First-principles data

ordered CdSe0.25Te0.75 (Pm), -1.5% (001) biaxial strain / PET-OMAD-S (machine-learned potential) / strain-induced change in total energy 2.702 meV per atom / avg. in-plane stress (+ = tension) -0.892 GPa
V3Al (P4/mmm) / DFT (PBEsol) (remark: without LO-TO splitting) / highest Γ-point phonon frequency 331 1/cm
Sc3Ir2In (P4/mmm) / PET-OMAD-S (machine-learned potential) / G_H 53.01 GPa / isotropic Young's modulus in the Voigt–Reuss–Hill (VRH) scheme 136.0 GPa / C11 194.2 GPa / C12 57.81 GPa / C13 82.95 GPa / C33 119.4 GPa
Mn2FeCoAs8 (C2/m) / DFT (PBEsol) / bulk modulus K 141 GPa
Ba2BiNbO6 (R-3), +1% (0001) biaxial strain / r²SCAN+D3(BJ)-ATM / cell volume per atom 15.8 Å3/atom
Hf2TiS3Se3 (P3m1) / DFT-LDA (remark: doubtful: it includes the strain energy of another functional's geometry) / E_form -1.42 eV atom⁻¹
NbTaW2Si2 (Fmm2) / HSE12s (remark: without LO-TO splitting) / highest Γ-point phonon frequency 482 1/cm
ZnCdSn3O8 (Cm) / SOGGA (remark: doubtful) / hole effective mass (harmonic mean over directions) 2.197 m0
K2Na2SnO4 (C2/m) / DFT-LDA / conduction-band effective mass 0.34 m0
ordered Ga0.5Al0.5P (P21/m) / GFN1-xTB (tight binding) / cell volume per atom 23.1 Å3/atom
Ca2AuPd (Fm-3m) / HSEsol (remark: without LO-TO splitting) / highest Γ-point phonon frequency 215 1/cm
Mg3BN3 (P4/mmm) / AM05 / E_form -0.78 eV atom⁻¹
Hf4RhIn (P4/mmm) / r²SCAN+D3(BJ) / DOS near E_F (about ±0.2 eV) 0.597 states/eV per atom
SrMg5 (F-43m) / rMS-RPBEl (remark: doubtful: it includes the strain energy of another functional's geometry) / E_form 0.01 eV atom⁻¹
BaSrCuAg (F-43m) / HISS / lowest Γ-point phonon frequency excluding acoustic modes (imaginary reported as negative) 51.66 1/cm
CaCdZn2S4 (Amm2) / vdW-DF2 / E_form -1.18 eV atom⁻¹
FeRh3AlGa (I4/mmm) / PET-OMat-S (machine-learned potential) / polycrystalline transverse sound velocity 2.922 km s⁻¹ / Debye temperature (elastic) 406.9 K
La4Pd3O8 (I4/mmm) / MACE-MPA-0 (machine-learned potential) / cell volume per atom 15.0 Å3/atom
half-Heusler DyPtBi / DFT (PBEsol) / DOS near E_F (about ±0.4 eV) 2.021 states/eV per atom / spin polarization near the Fermi level -88.93 % / highest spin moment of any atom 4.767 μ_B
TiAuGa (F-43m) / PBEsol+DMFT / theoretical band-gap energy 0.56 eV
TiSn (P63/mmc) / HSE06 hybrid DFT / cell volume per atom 22.0 Å3/atom
LaSc2F3At6 (Cm) / HSE06+D3(BJ) / lowest Γ-point phonon frequency excluding acoustic modes (imaginary reported as negative) 49.46 1/cm
CdSn2O5 (Cmcm) / DFT (PBEsol) / cell volume per atom 14.1 Å3/atom
Co3N (P6322), +0.75% uniaxial strain along [0001] / MACE-MPA-0 (machine-learned potential) (remark: without LO-TO splitting) / highest Γ-point phonon frequency 432 1/cm
WGeSi (Cmmm) / rev-vdW-DF2 / DOS near E_F (about ±0.2 eV) 0.205 states/eV per atom
ZrPt2O6 (P-31m) / r2SCAN meta-GGA (remark: doubtful: two programs disagree under PBEsol) / hole effective mass (harmonic mean over directions) 2.223 m0
RuAl2 (Fddd), -1% biaxial strain in the (100) plane / DFT-LDA / strain-induced change in total energy 3.671 meV per atom / avg. in-plane stress (+ = tension) -4.366 GPa
MgLa2ZrO6 (R-3) / SOGGA / hole effective mass (harmonic mean over directions) 1.097 m0
Zr2TiS3Se3 (R3) / r²SCAN+rVV10 / theoretical min. direct gap 0.950 eV
LuZr3N4 (Pm-3m) / r2SCAN meta-GGA / E_form -1.98 eV atom⁻¹
Mg2Hg2SSe3 (P3m1) / DFT (PBEsol) / theoretical band-gap energy 0.15 eV
ordered LaPtSb0.25As0.75 (Imm2) / DFT (PBEsol) / DOS near E_F (about ±0.4 eV) 0.408 states/eV per atom